DFT results

## N₂NbTi (space group P4/mmm, #123), -1.6% [001] uniaxial strain
PBEsol results
avg. transverse strain ε_T: 0.277 %

## CdMg₂O₅Zn₂ (space group R3m, #160), -1.5% [0001] uniaxial strain
r²SCAN results
avg. transverse strain ε_T: 0.447 %

## Co3PdSi4 (space group R3), +1% uniaxial strain along [0001]
PBE results
avg. transverse strain ε_T: -0.311 %

## MoN₅W₄ (space group P6̄m2, #187), +3% [0001] uniaxial strain
PBEsol results
avg. transverse strain ε_T: -0.861 %

## Ga₂NiO₄ (space group R3m, #160), +2.25% [0001] uniaxial strain
PBE results
avg. transverse strain ε_T: -0.565 %

## Bi₂FeO₆Ru (space group R3, #146), +1.2% [0001] uniaxial strain
PBEsol results
avg. transverse strain ε_T: -0.262 %

## MgBeO2 (space group P3m1), +0.5% uniaxial strain along [1-100]
PBEsol results
avg. transverse strain ε_T: -0.160 %

## CuIn3As2Se2 (space group P-4m2), +1.5% uniaxial strain along [110]
PBEsol results
remark: doubtful
avg. transverse strain ε_T: -0.613 %

## In₆NP₃Sb₂ (space group P3m1, #156), -2.4% [11̄00] uniaxial strain
r²SCAN results
avg. transverse strain ε_T: 0.759 %

## GeSn₅ (space group P3m1, #156), -1.5% [0001] uniaxial strain
PBEsol results
avg. transverse strain ε_T: 0.361 %

## YSc (space group P-6m2), +0.75% uniaxial strain along [0001]
PBEsol results
avg. transverse strain ε_T: -0.156 %

## Na3As-type Rb₃Sb, -1.5% [11̄00] uniaxial strain
PBEsol results
avg. transverse strain ε_T: 0.434 %